Simulation summary

compound & system & theory & remark & binding energy (positive if bound) relative to a free H atom and a free OH radical (charge +2 before and after) [eV] & binding energy (positive if bound) relative to a free H atom and a free OH radical (charge 0 before and after) [eV] & binding energy (positive if bound) relative to a free H atom and a free OH radical (Fermi level at the VBM of 4H-SiC) [eV] & binding energy (positive if bound) relative to a free H atom and a free OH radical (Fermi level at mid-gap of 4H-SiC) [eV] & binding energy (positive if bound) relative to a free H atom and a free OH radical (Fermi level at the CBM of 4H-SiC) [eV] \\
\hline
an O vacancy with added H and OH near the interface of nitrided SiO2 on the polar faces of 4H-SiC & 0.9 Å into the amorphous SiO2 from interface 1, the Si face, (0001), of 4H-SiC against nitrided SiO2 & r2SCAN & one site in one model; a lower structure may be missing; not checked against measurements & 8.90 & 7.44 & 8.65 & 7.44 & 7.44 \\